Relaxed structures from a DFT study of these cases:
- C on O's site with added H near the interface of amorphous Al2O3 on amorphous InGaZnO4
- C on O's site near the interface of amorphous Al2O3 on amorphous InGaZnO4

They can include metastable forms and reference structures, such as a clean host or a free molecule. Learned potentials proposed many of the starting structures, and made any amorphous part.

A periodic cell (Al52CGa20In20O157Zn20, charge -2), relaxed in HSE06:
270
Lattice="11 0 0 0 11 0 0 0 25.6374" pbc="T T T"
Ga 8.302 3.781 0.224
O 7.54 9.434 0.288
O 0.241 9.906 0.261
Zn 6.89 0.227 0.619
Zn 3.556 0.527 0.623
In 2.656 3.942 0.562
O 8.992 5.357 0.997
In 3.618 7.567 0.966
Ga 5.576 5.331 1.14
In 10.972 6.138 1.133
O 1.438 7.693 1.081
In 9.383 9.068 1.054
O 5.95 3.314 1.162
O 3.059 2.151 1.634
O 9.061 2.736 1.588
Zn 10.971 2.899 1.594
O 3.323 9.839 1.6
O 0.368 0.97 1.731
Zn 1.454 9.607 1.824
O 3.824 5.072 1.861
O 0.833 4.486 2.243
O 5.827 0.329 2.335
Ga 5.829 2.158 2.536
O 9.642 7.535 2.519
O 8.799 10.562 2.514
Zn 8.407 5.789 2.828
O 6.397 5.673 2.899
Ga 10.361 0.301 3.086
O 4.297 7.738 3.06
Ga 2.849 2.017 3.433
Zn 8.846 2.902 3.485
O 0.396 9.725 3.493
In 4.267 9.9 3.464
Zn 4.772 4.716 3.745
O 1.03 6.743 3.723
O 7.159 2.103 3.823
O 4.599 2.676 3.856
Ga 1.327 4.898 3.994
Ga 10.702 7.986 3.966
In 7.351 10.945 4.126
O 2.908 0.365 4.181
O 9.248 4.603 4.235
Zn 2.855 7.163 4.201
In 5.996 7.336 4.308
O 1.681 3.027 4.388
O 6.007 9.418 4.436
O 10.118 1.481 4.485
O 3.141 5.26 4.679
Zn 1.588 10.187 5.031
O 7.873 6.989 5.073
O 2.945 8.842 5.135
Ga 5.708 2.491 5.466
O 6.088 4.304 5.478
O 8.711 10.103 5.517
Zn 0.134 2.951 5.667
O 10.606 8.145 5.764
O 0.791 4.898 5.907
In 8.164 5.066 5.904
O 6.567 0.952 5.95
O 5.071 6.902 6.169
In 2.773 4.059 6.394
In 9.757 0.553 6.479
O 4.153 2.366 6.594
In 8.63 8.267 6.6
Zn 0.235 6.547 6.716
O 0.798 10.747 6.729
In 3.834 8.315 6.932
Zn 2.769 0.964 7.08
O 9.757 2.591 7.062
O 1.502 2.536 7.195
Zn 5.6 5.398 7.342
O 4.145 10.416 7.297
O 9.36 6.335 7.383
O 1.705 7.703 7.624
O 7.416 4.423 7.748
In 6.354 10.861 7.662
O 7.061 8.873 7.856
Ga 0.802 9.32 7.916
O 3.969 4.519 8.042
O 8.43 0.44 8.154
In 8.084 2.568 8.499
Ga 4.409 2.734 8.563
O 6.079 1.907 8.683
O 10.122 9.076 8.67
In 0.233 3.022 8.806
Zn 8.522 5.516 8.991
O 4.178 8.351 9.031
O 3.325 1.185 9.115
Ga 3.874 10.247 9.188
O 5.915 6.121 9.26
O 1.961 9.789 9.35
O 10.952 1.118 9.598
O 9.424 3.8 9.634
Zn 2.243 7.616 9.587
In 6.271 8.151 9.648
O 5.673 10.407 9.803
O 1.654 3.897 10.022
In 9.36 10.918 9.977
Zn 1.662 0.532 10.15
O 8.319 7.053 10.23
Ga 9.972 7.904 10.156
Ga 4.688 5.302 10.344
O 4.506 3.442 10.385
O 0.478 6.933 10.407
Zn 6.137 1.251 10.576
O 8.093 1.488 10.61
O 3.214 6.439 10.763
Ga 2.857 3.029 11.202
O 9.748 9.375 11.319
In 1.183 5.329 11.608
O 2.187 1.415 11.737
In 9.212 2.828 11.738
O 5.889 8.489 11.949
O 3.374 9.357 11.887
O 5.443 5.931 12.012
Zn 7.539 6.257 11.972
Ga 4.223 7.518 11.991
O 5.249 1.225 12.261
O 10.962 3.678 12.261
O 8.129 4.504 12.395
Zn 4.988 10.335 12.418
O 2.84 4.279 12.519
O 10.155 1.097 12.836
Ga 0.98 1.252 13.113
Ga 9.801 8.93 13.116
O 8.296 7.758 13.2
O 0.553 8.268 13.445
Ga 2.296 9.102 13.385
Zn 4.351 4.921 13.451
O 3.296 7.33 13.536
O 0.568 5.612 13.639
Ga 5.93 2.047 13.722
O 7.781 2.175 13.791
Ga 6.688 8.432 13.768
O 5.881 3.853 14.023
Al 0.084 3.982 14.05
O 1.562 10.742 13.982
Al 7.777 4.045 14.06
O 6.247 10.184 14.071
O 1.08 2.557 14.351
O 9.512 9.933 14.601
Al 0.652 6.96 14.67
In 9.31 1.071 14.817
O 9.473 3.778 14.833
O 7.495 5.568 15.022
O 3.126 9.202 15.135
O 5.761 7.59 15.216
O 5.324 1.449 15.404
O 4.157 5.684 15.388
Al 3.665 7.484 15.364
O 10.202 7.216 15.616
O 1.993 6.749 15.737
Al 1.983 10.412 15.743
Al 6.191 10.922 15.679
Al 5.866 5.648 15.831
O 3.104 3.412 15.906
Al 1.44 2.527 16.117
O 0.696 4.269 16.137
Al 8.629 6.482 16.086
Al 9.851 8.956 16.051
O 7.833 0.294 16.216
Al 2.476 5.057 16.159
O 2.271 1.002 16.346
O 8.203 8.253 16.35
O 0.475 9.629 16.416
O 10.571 1.871 16.454
Al 4.609 2.737 16.485
Al 9.862 3.57 16.671
O 5.786 4.072 16.801
O 5.529 9.731 16.768
Al 6.522 8.214 16.921
O 8.112 2.764 17.206
O 8.95 5.111 17.172
O 6.719 6.376 17.333
O 3.993 7.642 17.335
Al 7.338 4.268 17.631
O 2.722 10.122 17.662
Al 7.896 1.124 17.782
O 2.551 5.234 17.927
Al 4.214 9.309 17.868
O 4.289 1.904 17.989
O 1.552 2.583 18.092
Al 1.006 9.536 18.14
Al 2.632 1.03 18.2
O 10.316 3.489 18.514
Al 2.835 6.873 18.475
O 6.484 0.522 18.636
Al 10.895 1.781 18.647
O 1.417 7.894 18.604
O 10.232 9.056 18.617
O 9.342 0.78 18.725
Al 1.166 4.304 18.669
O 6.769 8.488 18.679
O 0.888 0.207 18.814
O 0.105 5.711 18.911
Al 7.221 6.796 19.125
O 7.544 4.658 19.328
Al 9.456 5.007 19.277
O 8.952 6.804 19.335
Al 10.716 7.395 19.309
Al 5.11 1.432 19.527
O 4.568 9.44 19.582
Al 9.474 10.281 19.65
Al 6.351 9.903 19.814
O 3.322 0.81 19.946
O 3.514 6.721 20.103
O 5.985 6.297 20.263
O 0.456 1.919 20.448
O 6.002 2.778 20.443
O 1.87 4.251 20.381
O 7.992 10.146 20.483
Al 0.976 0.2 20.705
Al 6.2 4.581 20.793
O 1.959 9.698 20.771
O 5.645 0.337 20.916
O 9.778 4.69 21.01
O 0.118 7.418 21.032
Al 3.695 10.265 20.989
Al 2.962 5.432 21.148
O 10.415 10.425 21.076
Al 4.979 7.493 21.166
O 6.261 8.746 21.409
Al 1.303 2.987 21.494
O 4.368 4.464 21.65
Al 6.641 1.651 21.78
Al 1.661 8.17 21.794
Al 0.089 5.749 21.865
O 3.614 8.493 22.01
Al 7.604 9.62 22.128
O 1.868 6.31 22.22
O 8.249 2.386 22.252
O 7.144 4.915 22.303
O 1.004 0.447 22.509
O 2.663 2.435 22.544
Al 8.803 4.26 22.457
O 0.536 4.016 22.665
O 3.862 10.976 22.738
O 5.079 6.691 22.829
Al 10.588 10.249 22.847
Al 4.148 3.277 22.921
O 7.093 0.137 23
O 9.069 9.085 22.974
O 5.574 2.247 23.113
O 9.821 5.922 23.139
O 0.7 8.864 23.245
Al 2.454 0.82 23.302
Al 9.28 7.463 23.741
Al 4.193 8.006 23.679
Al 5.383 10.989 23.663
Al 8.691 1.684 23.836
Al 6.382 5.859 23.787
O 7.58 7.202 24.088
O 10.01 0.519 24.163
O 9.373 3.505 24.181
O 5.438 9.259 24.153
Al 0.146 3.91 24.339
O 4.117 3.541 24.678
O 2.765 8.208 24.654
O 6.79 4.375 24.808
O 2.117 0.496 24.956
Al 5.824 2.728 24.978
Al 1.022 8.435 24.974
Al 6.54 8.229 25.138
O 5.201 0.866 25.23
O 7.541 1.875 25.179
O 10.268 7.67 25.223
O 0.591 2.545 25.343
O 1.075 5.082 25.269
Al 0.422 0.732 25.497
C 5.357 6.825 25.608

A periodic cell (Al52Ga20In20O158Zn20), relaxed in r2SCAN:
270
Lattice="11 0 0 0 11 0 0 0 25.6374" pbc="T T T"
Ga 9.298 2.938 0.17
O 0.795 9.966 0.213
Al 0.798 0.692 0.32
In 2.041 3.217 0.318
O 8.914 4.749 0.699
O 6.909 8.457 0.652
O 1.29 7.372 0.757
Zn 3.992 0.405 1.052
Ga 6.934 4.768 1.068
In 10.709 5.934 1.113
O 4.416 6.603 1.061
O 6.313 2.947 1.218
In 8.854 8.829 1.346
Zn 5.208 8.362 1.627
O 3.238 2.164 1.725
O 5.247 5.586 1.698
Zn 1.794 9.023 1.794
O 3.6 9.589 1.8
O 9.426 2.387 1.97
O 1.061 4.504 2.036
O 0.787 0.917 2.079
O 5.465 0.219 2.468
Ga 5.907 1.939 2.627
Zn 0.186 2.768 2.605
O 9.801 7.248 2.629
O 8.929 10.349 2.774
O 7.26 4.908 2.927
Ga 10.566 0.107 3.187
Zn 8.5 3.334 3.322
O 0.656 9.525 3.39
O 1.607 6.849 3.489
Ga 3.033 2.054 3.55
Zn 8.61 6.074 3.637
O 5.206 7.983 3.553
Zn 5.407 4.854 3.774
Ga 1.706 5.003 3.81
O 7.225 2.024 3.909
O 4.772 2.754 3.902
Ga 0.105 7.807 3.934
In 4.454 10.081 3.913
O 1.572 3.054 4.083
Zn 3.505 7.132 4.186
O 3.536 5.155 4.396
O 9.627 4.423 4.504
In 7.93 0.176 4.555
O 2.978 0.519 4.574
O 10.269 1.185 4.678
Zn 1.632 10.072 5.019
O 3.118 8.814 5.137
O 6.193 10.084 5.194
O 8.082 6.889 5.333
In 6.36 7.998 5.352
Ga 5.928 2.578 5.521
Zn 0.105 3.077 5.52
O 6.361 4.389 5.553
O 1.157 5.026 5.71
O 10.876 7.967 5.707
O 9.003 10.073 5.941
In 8.492 4.812 6.217
In 2.979 4.134 6.339
O 4.949 6.826 6.311
O 7.156 1.458 6.354
O 4.303 2.406 6.545
Zn 2.867 0.956 6.82
Zn 0.495 6.447 6.792
O 1.063 10.68 6.773
In 10.069 0.602 6.897
In 9.051 8.192 6.859
O 1.567 2.617 7.009
O 9.774 2.786 7.053
In 3.745 8.285 7.096
O 4.289 10.389 7.344
Zn 5.728 5.387 7.434
O 9.662 6.159 7.537
In 6.482 10.815 7.492
O 7.026 8.695 7.635
O 1.798 7.642 7.744
O 7.429 4.441 7.972
Ga 0.925 9.291 7.976
O 4.048 4.519 8.101
O 8.468 0.339 8.405
In 8.005 2.474 8.456
Ga 4.408 2.696 8.548
O 10.218 8.916 8.561
O 6 1.796 8.705
In 0.294 3.154 8.666
O 3.3 1.194 9.014
O 10.925 1.086 9.156
Zn 8.617 5.491 9.151
O 4.189 8.371 9.161
Ga 3.937 10.301 9.23
O 5.924 6.161 9.317
O 1.995 9.797 9.425
O 9.51 3.809 9.649
In 6.314 8.2 9.598
Zn 2.252 7.716 9.768
Zn 1.615 0.649 9.904
O 1.67 3.929 10.007
O 5.688 10.368 10.002
Ga 9.986 7.935 10.146
O 8.311 7.109 10.226
In 9.384 0.23 10.348
Ga 4.65 5.287 10.273
O 4.516 3.42 10.418
O 0.49 6.996 10.496
Zn 6.043 1.346 10.584
O 7.936 1.755 10.63
O 3.163 6.361 10.798
Ga 2.858 3.034 11.185
O 9.693 9.396 11.271
O 2.112 1.419 11.579
In 9.146 3.08 11.641
In 1.184 5.334 11.602
O 3.4 9.323 11.785
Zn 7.417 6.388 11.943
O 5.378 5.892 12.022
Ga 4.216 7.481 11.98
O 5.909 8.415 12.031
Zn 5.081 10.297 12.17
O 10.052 1.025 12.334
O 5.143 1.218 12.261
O 10.984 3.621 12.301
O 8.101 4.682 12.437
O 2.733 4.163 12.625
Ga 0.817 1.312 12.845
Ga 9.751 8.986 13.054
Ga 2.258 9.172 13.226
O 8.297 7.779 13.292
Zn 4.318 4.853 13.373
O 0.501 8.357 13.383
O 3.176 7.384 13.477
O 0.435 5.666 13.587
Ga 5.922 2.013 13.665
O 7.786 2.222 13.748
Ga 6.671 8.492 13.792
O 1.453 10.812 13.761
O 5.829 3.82 14.01
Al 7.67 4.112 14.043
Al 10.97 4.03 14.068
O 6.299 10.256 14.058
O 0.517 2.289 14.375
O 9.443 10.077 14.504
Al 0.584 7.048 14.571
In 9.343 1.19 14.738
O 9.331 3.888 14.858
O 7.359 5.622 15.046
O 3.008 9.302 15.061
O 5.655 7.66 15.22
O 4.034 5.734 15.304
Al 3.553 7.569 15.259
O 5.312 1.494 15.385
Al 1.805 10.512 15.495
O 10.159 7.345 15.562
Al 6.214 10.993 15.646
O 2.975 3.412 15.749
O 1.891 6.829 15.688
Al 5.718 5.766 15.807
O 0.614 4.298 15.887
Al 8.605 6.568 15.928
Al 1.285 2.553 16.043
Al 2.364 5.085 15.98
Al 9.727 9.084 15.959
O 7.842 0.401 16.24
O 2.12 1.03 16.243
O 8.104 8.311 16.28
O 0.348 9.781 16.307
Al 4.519 2.801 16.353
O 10.426 1.99 16.605
Al 9.707 3.689 16.659
O 5.63 4.167 16.776
O 5.497 9.837 16.762
Al 6.439 8.281 16.89
O 8.884 5.284 17.156
O 3.862 7.765 17.2
O 8.004 2.95 17.253
O 6.54 6.451 17.372
Al 7.189 4.473 17.575
Al 4.096 9.421 17.728
O 2.611 10.225 17.699
Al 7.847 1.283 17.77
O 2.306 5.316 17.755
O 4.16 1.94 17.866
O 1.479 2.68 17.986
Al 0.863 9.685 18.012
Al 2.5 1.098 18.068
Al 2.613 6.975 18.195
O 1.194 7.983 18.428
O 10.31 3.723 18.48
Al 10.8 1.925 18.559
O 10.09 9.256 18.564
O 0.778 0.34 18.734
O 6.425 0.673 18.655
Al 1.173 4.343 18.732
O 6.725 8.594 18.67
O 9.228 0.999 18.828
Al 7.163 6.881 19.093
O 8.92 6.891 19.228
O 7.386 4.83 19.307
Al 9.365 5.108 19.285
Al 10.591 7.604 19.265
Al 4.953 1.617 19.413
O 0.175 5.778 19.471
O 4.485 9.498 19.496
Al 6.336 10.083 19.717
Al 9.441 10.474 19.687
O 3.465 6.835 19.75
O 3.117 0.968 19.914
O 2.224 4.205 20.204
O 5.92 6.531 20.321
O 0.475 2.121 20.371
O 5.675 2.982 20.411
Al 4.764 7.905 20.541
Al 1.091 0.414 20.574
O 7.96 10.234 20.555
Al 6.025 4.773 20.74
O 5.401 0.497 20.834
O 2.008 9.849 20.803
Al 2.969 5.627 20.943
O 9.488 4.819 21.036
O 10.898 7.801 20.976
Al 3.705 10.517 20.951
O 10.518 10.604 21.011
O 6.022 8.97 21.301
Al 1.468 3.115 21.392
Al 0.022 5.967 21.442
Al 1.532 8.325 21.695
Al 6.226 1.847 21.764
O 4.363 4.917 21.822
O 1.779 6.528 21.839
O 3.625 8.369 21.875
O 7.982 2.223 22.013
Al 7.357 9.687 22.115
Al 8.596 3.893 22.203
O 7.05 4.806 22.221
O 0.656 4.326 22.296
O 1.132 0.713 22.473
O 2.781 2.642 22.526
Al 10.852 10.525 22.724
O 3.813 0.002 22.805
O 6.819 0.216 22.99
Al 4.058 3.702 23.107
O 10.268 6.298 23.128
O 5.437 2.562 23.223
O 0.661 9.016 23.197
Al 2.544 1.091 23.356
O 8.008 8.668 23.355
Al 8.326 1.204 23.473
Al 4.152 8.144 23.514
O 9.572 0.087 23.673
Al 6.562 5.557 23.735
O 9.408 3.725 23.756
Al 10.835 4.715 23.752
O 5.392 6.889 23.781
Al 9.174 7.398 23.895
Al 5.25 10.975 23.868
O 5.324 9.278 24.241
O 2.679 7.914 24.403
O 7.758 6.561 24.508
Al 6.665 8.068 24.572
O 3.443 4.253 24.683
O 6.314 4.344 24.917
Al 0.887 8.473 24.92
O 7.869 1.975 24.958
O 2.324 1.132 25.081
Al 6.15 2.535 25.108
O 0.857 4.993 25.127
O 5.184 1.008 25.242
O 10.055 7.948 25.309
O 0.061 2.259 25.468
In 2.787 6.127 25.463

A periodic cell (Al52CGa20HIn20O157Zn20, charge +1), relaxed in r2SCAN:
271
Lattice="11 0 0 0 11 0 0 0 25.6374" pbc="T T T"
C 5.339 6.711 0.051
Ga 8.313 3.785 0.289
O 0.28 9.908 0.284
O 7.535 9.341 0.361
Ga 5.161 4.821 0.571
Zn 6.929 0.16 0.675
Zn 3.644 0.415 0.696
In 2.392 3.787 0.671
O 8.967 5.378 0.997
O 5.941 3.136 1.105
In 10.961 6.13 1.138
In 3.541 7.487 1.082
O 1.405 7.676 1.108
In 9.424 9.071 1.133
O 3.081 2.056 1.646
O 8.964 2.693 1.61
O 3.328 9.698 1.611
Zn 10.848 2.843 1.711
O 0.353 0.961 1.754
O 3.758 4.978 1.811
Zn 1.465 9.597 1.877
O 5.593 0.26 2.127
O 0.798 4.427 2.222
H 6.184 6.358 2.181
Ga 5.744 2.027 2.53
O 9.699 7.499 2.562
O 8.805 10.522 2.6
Zn 8.527 5.815 2.881
O 6.496 5.853 2.95
O 4.455 7.678 3.089
Ga 10.386 0.282 3.156
Ga 2.856 1.96 3.455
Zn 8.761 2.854 3.542
O 0.421 9.696 3.526
In 4.366 9.878 3.459
Zn 4.812 4.712 3.704
O 1.129 6.702 3.681
O 7.098 1.949 3.782
O 4.592 2.665 3.846
Ga 1.32 4.848 3.996
Ga 10.793 7.924 4.013
O 2.95 0.3 4.166
O 9.245 4.57 4.206
O 1.644 2.961 4.345
Zn 2.962 7.102 4.271
O 10.019 1.514 4.442
In 6.104 7.447 4.519
O 6.133 9.526 4.484
In 7.615 10.978 4.455
O 3.159 5.188 4.635
Zn 1.662 10.113 5.034
O 8.002 7.024 5.145
O 3.066 8.799 5.139
O 6.148 4.293 5.335
Ga 5.736 2.476 5.467
Zn 0.085 2.772 5.63
O 10.753 8.067 5.808
O 8.944 10.156 5.828
O 0.753 4.8 5.868
In 8.225 5.05 5.93
O 6.719 1.057 6.122
O 5.068 6.821 6.205
In 2.748 3.984 6.358
O 4.144 2.305 6.541
Zn 0.294 6.43 6.754
In 8.778 8.247 6.763
O 0.988 10.664 6.768
In 3.892 8.273 7.008
In 9.95 0.42 7.125
Zn 2.777 0.865 7.068
O 9.717 2.536 7.115
O 1.471 2.458 7.157
Zn 5.605 5.346 7.376
O 9.421 6.228 7.42
O 4.205 10.361 7.377
O 1.825 7.539 7.615
O 7.368 4.402 7.725
O 7.007 8.811 7.823
Ga 0.891 9.139 7.839
In 6.364 10.842 7.778
O 3.947 4.48 8.012
O 8.354 0.365 8.518
In 8.006 2.548 8.513
Ga 4.341 2.693 8.521
O 10.168 8.918 8.476
O 6 1.888 8.68
In 0.203 3.075 8.752
Zn 8.445 5.521 9.008
O 3.278 1.152 9.085
O 4.205 8.286 9.119
O 10.848 1.007 9.278
O 5.939 6.054 9.287
O 1.947 9.695 9.335
Ga 3.858 10.183 9.291
O 9.399 3.849 9.62
Zn 2.242 7.558 9.616
In 6.306 8.122 9.665
Zn 1.563 0.507 9.947
O 1.626 3.898 9.993
O 5.626 10.417 9.959
Ga 9.97 7.939 10.079
O 8.298 7.092 10.209
Ga 4.679 5.248 10.342
O 4.481 3.384 10.379
O 0.458 6.941 10.392
In 9.302 0.227 10.497
Zn 5.956 1.421 10.595
O 7.887 1.775 10.696
O 3.173 6.346 10.781
Ga 2.812 2.986 11.164
O 9.733 9.364 11.282
O 2.066 1.369 11.565
In 1.186 5.335 11.603
In 9.129 3.091 11.681
O 3.408 9.321 11.781
O 5.397 5.884 12.024
Zn 7.473 6.373 11.969
Ga 4.217 7.471 11.97
O 5.92 8.415 11.979
O 5.13 1.222 12.292
O 10.957 3.66 12.275
Zn 5.069 10.301 12.251
O 10.056 1.013 12.453
O 8.091 4.667 12.466
O 2.779 4.164 12.556
Ga 0.862 1.231 12.918
Ga 9.803 8.919 13.081
O 8.306 7.766 13.25
Ga 2.295 9.113 13.266
Zn 4.319 4.834 13.418
O 0.546 8.275 13.393
O 3.232 7.35 13.494
O 0.558 5.613 13.629
Ga 5.928 2.012 13.699
O 7.792 2.196 13.757
Ga 6.688 8.451 13.794
O 1.499 10.746 13.817
O 5.858 3.82 14.031
Al 0.047 3.99 14.076
Al 7.718 4.08 14.084
O 6.272 10.208 14.052
O 0.783 2.367 14.323
O 9.513 9.997 14.54
Al 0.644 6.99 14.628
In 9.311 1.114 14.764
O 9.408 3.809 14.848
O 7.443 5.586 15.069
O 3.08 9.242 15.078
O 5.716 7.612 15.227
O 4.104 5.692 15.321
Al 3.619 7.513 15.305
O 5.334 1.452 15.397
O 10.2 7.273 15.586
Al 1.898 10.454 15.559
O 1.958 6.772 15.739
Al 6.2 10.932 15.665
O 3.048 3.375 15.772
Al 5.797 5.707 15.829
Al 1.374 2.494 16.048
O 0.666 4.244 15.981
Al 2.438 5.034 16.047
Al 8.647 6.512 16.03
Al 9.811 9.016 16.017
O 7.847 0.317 16.216
O 2.22 0.98 16.281
O 8.172 8.273 16.322
O 0.451 9.693 16.343
Al 4.583 2.769 16.393
O 10.506 1.878 16.501
Al 9.8 3.584 16.666
O 5.716 4.12 16.788
O 5.528 9.76 16.789
Al 6.505 8.226 16.921
O 8.064 2.842 17.226
O 8.949 5.176 17.191
O 3.946 7.667 17.271
O 6.649 6.399 17.373
Al 7.272 4.364 17.603
O 2.726 10.179 17.727
Al 7.904 1.18 17.759
O 2.502 5.193 17.823
Al 4.175 9.314 17.823
O 4.265 1.945 17.914
O 1.534 2.584 18.033
Al 2.616 1.052 18.119
Al 0.978 9.594 18.051
Al 2.711 6.865 18.297
O 10.331 3.536 18.488
O 1.361 7.952 18.531
O 6.48 0.575 18.628
Al 10.883 1.805 18.632
O 10.189 9.112 18.556
Al 1.193 4.287 18.689
O 6.747 8.515 18.699
O 0.856 0.21 18.822
O 9.312 0.852 18.768
O 0.166 5.741 18.978
Al 7.221 6.809 19.133
Al 9.475 5.054 19.208
O 7.479 4.751 19.322
O 8.96 6.84 19.316
Al 10.705 7.455 19.275
Al 5.101 1.553 19.447
O 4.551 9.362 19.617
Al 9.497 10.331 19.644
Al 6.386 9.998 19.753
O 3.289 0.927 19.896
O 3.456 6.734 19.904
O 5.953 6.405 20.327
O 0.488 1.942 20.437
O 1.987 4.2 20.366
O 5.942 2.848 20.459
O 7.998 10.182 20.477
Al 1.018 0.212 20.695
Al 4.843 7.779 20.686
O 5.548 0.385 20.842
Al 6.191 4.654 20.758
O 9.77 4.703 20.942
O 2.106 9.729 20.874
Al 3.765 10.516 20.905
O 0.085 7.505 21.012
Al 2.97 5.509 21.076
O 10.465 10.412 21.074
O 6.194 8.789 21.435
Al 1.363 2.974 21.509
Al 6.584 1.673 21.8
O 4.418 4.721 21.799
Al 0.046 5.783 21.786
Al 1.648 8.161 21.785
O 3.668 8.066 22.039
O 1.794 6.274 22.142
Al 7.601 9.612 22.095
O 7.222 4.903 22.247
O 8.253 2.35 22.255
Al 8.894 4.17 22.384
O 1.06 0.502 22.504
O 2.745 2.499 22.632
O 0.455 3.956 22.63
O 3.872 10.877 22.727
Al 10.629 10.273 22.849
O 6.983 0.103 22.933
Al 4.168 3.46 23.02
O 9.058 9.101 22.977
O 5.581 2.401 23.116
O 9.821 5.929 23.105
Al 2.513 0.835 23.331
O 0.724 8.871 23.262
Al 6.7 5.691 23.734
Al 9.335 7.486 23.73
Al 4.125 7.989 23.699
Al 5.373 10.805 23.673
Al 8.769 1.699 23.855
O 5.084 6.478 24.092
O 7.628 7.147 24.119
O 10.072 0.525 24.168
O 9.362 3.495 24.201
O 5.431 9.117 24.211
Al 0.137 3.921 24.327
O 2.764 8.165 24.713
O 4.186 3.703 24.825
O 6.812 4.306 24.839
Al 5.896 2.512 24.941
O 2.178 0.514 24.99
Al 1.018 8.432 25.006
O 5.181 0.793 25.126
O 7.57 1.743 25.153
O 1.048 5.117 25.233
O 10.266 7.685 25.235
Al 6.586 8.146 25.176
O 0.609 2.577 25.395
Al 0.478 0.729 25.539
